Simulation summary

| compound | symmetry | theory | volume [Å³ per atom] |
|---|---|---|---|
| Si2CGe | Cm | PET-OMat-S (machine-learned potential) | 15.4 |
| Nb4W2Mo3 | P-3m1 | PET-OMat-S (machine-learned potential) | 16.9 |